Calculated properties

an O vacancy holding two H in amorphous In-Zn oxide (In:Zn = 1:3) by HISS (remark: a learned potential made the glass; not checked against measurements; in r2SCAN it would probably ionise first at some sites; a larger cell would probably lower r2SCAN's barrier at some sites) => standard deviation over sites of the lowest single-hop barrier (charge 0, from two H on metals to one H on metal and a hydroxyl) 0.33 eV
the reaction Ir(EtCp)(cod)* → Ir(cyclo[CCH2CH2CHCHCH2CH2CH])(EtCp)* + H* on Ir(111) precovered with 3.7 NH per nm², 1.61 nm² cell, cod: 1,5-cyclooctadiene by rev-vdW-DF2 (remark: this method missed its lab check on clean surfaces' barriers; the search may have missed a lower arrangement of the layer; it binds differently on the clean surface) => energy of the transition state less that on the clean surface, both relative to the gas 0.36 eV
an adatom of O on free-standing monolayer ZrNCl (β) by r²SCAN+rVV10 (remark: the same atoms are lower as another defect; not checked against measurements) => formation energy when neutral (from O2 gas) 1.37 eV
wurtzite ZnO in P63mc, He migration by the interstitial mechanism, path: the lowest for long-range travel along one line, charge 0 by GGA-PBEsol (remark: not checked against measurements) => migration barrier 0.88 eV, migration volume (positive if pressure raises the barrier) 1.8 Å³, slope of the migration barrier with tensile biaxial strain in the (001) plane -67 meV/%, slope of the migration barrier with tensile strain under uniaxial stress along [100] -18 meV/%
*C2H5 → *CH3CH + *H on Al3Ta(110) (Al-terminated) by optB88-vdW//rev-vdW-DF2 (remark: the same calculation in rev-vdW-DF2 missed its lab check) => activation barrier from the adsorbed reactant 1.68 eV
gaseous TaO(NH2)3, name: triamidooxotantalum by B2GP-PLYP-D3(BJ)//ωB97X-D3(BJ) (remark: not checked against measurements; spin-contaminated) => vertical ionization energy 9.00 eV
a-Ga-Zn-O (Ga:Zn = 1:2) containing an H_i defect, charge: -1, H–Ga bond: 1.66 Å, H–Zn bond: 1.68 Å, nearest O to H: 2.56 Å by r2SCAN meta-GGA (remark: a learned potential made the glass; this method's wavenumbers just missed their lab check) => highest harmonic wavenumber of H 1700 cm-1, Bader charge of H -0.44 e
pristine W(110), reaction C5H7O2* + NH3 → Hacac + NH2* at a full inhibitor layer of acetylacetone (enol) (bound by Hacac → C5H7O2* + ½ H2; 2.7 per nm²), A = 1.48 nm², P = 10 Pa by transition-state theory on r²SCAN+rVV10 (remark: this method missed its lab check on layers' densities and losses) => log10 of the rate constant of desorption of the gaseous product in s⁻¹ (250 °C) 3.1, log10 of the reaction probability per collision (250 °C) -16.1
gas-phase dissociative electron attachment e⁻ + SiMe2(NEt2) → SiMe2 + NEt2⁻ by r²SCAN-D4//ωB97X-D3(BJ) (remark: not checked against measurements) => thermochemical threshold energy at 0 K 2.33 eV
Ta at the coincidence interface of Cu(111) with bcc Ta(110), substituting on the most compressed Cu site, one solute atom per 0.78 nm², matched at 14:10 surface cells, rotated by 10.2°, Ta strained by 3.1% and -2.7% by r2SCAN meta-GGA (remark: not checked against measurements; an idealized interface, with no sites tried inside the Ta) => segregation energy from a substitutional site in bulk Cu (negative if bound) -0.10 eV
orthorhombic disilicon dinitride oxide in Cmc21, orthorhombic, zinc dopant on a silicon site, total magnetization (μB): 2 for q = 0, 1 for q = -1, metastable minimum for q = -1 by r2SCAN meta-GGA (remark: such energies were too low in their lab check) => vertical emission energy if radiative (electron capture at charge 0) 4.32 eV, vertical photoionization energy (hole release from charge 0) 1.31 eV
an isolated pair of neutral Ag and Os atoms, lowest electronic state found, spin-unrestricted by scalar-relativistic ωB97M-V (remark: unlike r2SCAN's) => net number of unpaired spins (0.45 Å apart) 1
amorphous phase of In-Ga-Zn-O with 1:1:4 cation stoichiometry, O atom (bonded to 2 In and 2 Zn; 2.93 Å from the defect) at interstitial H (charge -1; as H on metal; nearest metals Zn at 1.7 Å, In at 1.9 Å, Zn at 2.5 Å, In at 2.9 Å and Zn at 3.2 Å) by r2SCAN meta-GGA (remark: such values missed their lab check; a learned potential made the glass; usually not the lowest form at this charge; the sign means little, as η is near 1) => quadrupole coupling C_Q of ¹⁷O 3.39 MHz, field-gradient asymmetry η 0.91
amorphous HfO2 with 6.7 OH per nm², carrying the product of MoOCl4 → MoOCl3* + Cl*, H2 adsorbed, 1.19 nm² cell, gas at 10 Pa by transition-state theory on rev-vdW-DF2//r²SCAN+rVV10 (remark: not checked against measurements; one patch of a glass that a learned potential made; the precursor's own reaction is doubtful; the reference surface relaxed to a lower form) => log10 of the equilibrium fractional coverage by the intact molecule, ignoring reactions (250 °C) -6.7
pristine Ru(0001), reaction RuO4 → RuO3* + O* at a full inhibitor layer of 1,3-dimethylimidazol-2-ylidene (bound by IMe → C5H7N2* + ½ H2; 3.8 per nm²), A = 1.57 nm², P = 10 Pa by transition-state theory on optB88-vdW//r²SCAN+rVV10 (remark: not checked against measurements; from a constrained structure, not a true saddle; its electronic state is in doubt; the adsorbed precursor is ionized, so this holds only at about one per cell; the inhibitors move aside, over an unknown barrier; the top may be a constrained point on the way into the layer; with estimated vibrations) => log10 of the rate constant of the reaction from the adsorbed state in s⁻¹ (250 °C) 10.1
tetragonal tungsten disilicide by RPBE + Boltzmann transport (remark: the same calculation in r2SCAN missed its lab check) => electron mean free path at 295 K, as ρλ over the phonon-limited resistivity (along a) 37.4 nm, electron mean free path at 295 K, as ρλ over the phonon-limited resistivity (along c) 44.1 nm, current-weighted electron mean free path at 295 K (along a) 40.0 nm, current-weighted electron mean free path at 295 K (along c) 44.8 nm